{"compound": "AcAt3", "space_group": "P63/m", "system": "(0001) surface, 4.9 Å film", "method": "HSE06", "nearest-neighbor distance averaged over all atoms [Å]": 3.416, "distance between the top and bottom atomic planes of the slab [Å]": 3.903, "minimum nearest-neighbour distance [Å]": 3.416}
{"compound": "inverse Heusler Mn2CoGa", "space_group": "F-43m", "system": "(110) surface, 8.0 Å film", "method": "PBEsol", "remark": "doubtful", "nearest-neighbor distance averaged over all atoms [Å]": 2.394, "distance between the top and bottom atomic planes of the slab [Å]": 6.718, "minimum nearest-neighbour distance [Å]": 2.344}
{"compound": "InSbS2Se", "space_group": "#11", "system": "two-dimensional (2D) nanosheet, thickness 1 layer", "method": "HSE06+D3", "nearest-neighbor distance averaged over all atoms [Å]": 2.460, "out-of-plane distance between the outermost atoms [Å]": 5.733, "length of lattice vector a [Å]": 5.408, "unit-cell edge length b [Å]": 8.144}
{"compound": "BaRhCu2", "space_group": "R-3m", "system": "(11-20) surface, 4.3 Å film", "method": "r2SCAN", "nearest-neighbor distance averaged over all atoms [Å]": 2.564, "distance between the top and bottom atomic planes of the slab [Å]": 2.175, "minimum nearest-neighbour distance [Å]": 2.386}